Computed values

With r2SCAN+U, we obtain for K3Fe(SO4)3 (space group #148) an E_form of -1.92 eV per atom. With r2SCAN+rVV10, we obtain for BaCuBiSb (space group #129) a colour parameter L* of 64, a CIELAB a* of 16, a CIELAB b* (+ yellow, − blue) of -3 and a chroma C* of 17. With r2SCAN+U, we obtain for Ni3TeO8 (space group #3) a mean Ni Bader volume of 7.5 Å³, a mean Te Bader volume of 8.5 Å³ and a mean O Bader volume of 10.9 Å³. With r2SCAN+rVV10, we obtain for Cs2AcPuS4 (space group #10) a main component Vzz of the EFG tensor at Ac of 18.8 ×10²¹ V/m² and an EFG asymmetry parameter η at the Ac site of 0.38. With DFT (r2SCAN), we obtain for Ti8CoNi3 (space group #123) a bulk modulus B of 149 GPa. With DFT (r2SCAN), we obtain for Hf5MnSb2 (space group #140) an average volume per atom of 20.7 Å3/atom. With r2SCAN+rVV10 shifted to the HSE06 gap, we obtain for Tl2Bi2US6 (space group C2/m) a refractive index n for 589 nm light polarised at 31° to the c axis of 2.84, a refractive index nb at 589 nm of 3.00 and an index of refraction at 589 nm along a principal axis tilted 13° from a of 3.03. Calculations on Hf2CoIr (space group #225) with DFT (r2SCAN) yield an imaginary dielectric function ε2 (interband only) at 0.5 eV of 36, an imaginary dielectric function ε2 (interband only) at 0.75 eV of 37, an imaginary dielectric function ε2 (interband only) at 1 eV of 23, an imaginary dielectric function ε2 (interband only) at 1.25 eV of 16, an imaginary dielectric function ε2 (interband only) at 1.5 eV of 19 and an imaginary dielectric function ε2 (interband only) at 2 eV of 27. With DFT (r2SCAN), we obtain for NiPt2 (space group #71) a ρλ figure of merit along the worst transport axis of 7.67 ×10⁻¹⁶ Ω m² and a charge-current spin polarization Pj of 17 %. Calculations on SrAgBr6 (space group #2) with r2SCAN+rVV10 yield an electron effective mass m* of 11.00 mₑ. Calculations on gallium phosphide (GaP) (space group #136) with DFT (r2SCAN) yield a band gap pressure coefficient of 12.4 meV/GPa, a calculated hydrostatic deformation potential of the gap (dE_g/dlnV) of -0.99 eV, a calculated derivative of the smallest direct gap with respect to ln V of 2.07 eV and a bulk modulus B of 80.2 GPa. In experiments on GaP (zincblende, F-43m), the pressure slope of the gap is -11.1 meV/GPa (300 K) and the bulk modulus is 87.4 GPa (EXAFS). Calculations on Ca3Au2Zn4 (space group #12) with DFT (r2SCAN) yield a ρλ figure of merit along the worst transport axis of 15.6 ×10⁻¹⁶ Ω m². Calculations on Ca7CuPt2O12 (space group #5) with DFT (r2SCAN) yield a me* at 2° from c of 3.6 mₑ and an effective mass of electrons at an angle of 2° to the normal of the (100) plane of 32 mₑ. Calculations on BaHgSbH (space group #156) with r2SCAN+rVV10 shifted to the HSE06 gap yield a calculated optical absorption onset relative to Eg of 0.02 eV, an E_onset (direct absorption, α = 10/μm) of 1.39 eV, a 589 nm absorption coefficient due to k-conserving transitions of 17 per μm and an ideal PCE at 0.5 μm absorber thickness (direct transitions only) of 16.0 %. Calculations on SrTiTaIr2 (space group #119) with DFT (r2SCAN) yield an imaginary dielectric function ε2 (interband only) at 0.5 eV of 61, an imaginary dielectric function ε2 (interband only) at 0.75 eV of 39, an imaginary dielectric function ε2 (interband only) at 1 eV of 17, an imaginary dielectric function ε2 (interband only) at 1.25 eV of 13, an imaginary dielectric function ε2 (interband only) at 1.5 eV of 15 and an imaginary dielectric function ε2 (interband only) at 2 eV of 15. With DFT (r2SCAN), we obtain for Sr2Ni4SnSb3 (space group #115) an imaginary dielectric function ε2 (interband only) at 3 eV of 7.4 and an imaginary dielectric function ε2 (interband only) at 5 eV of 6.8.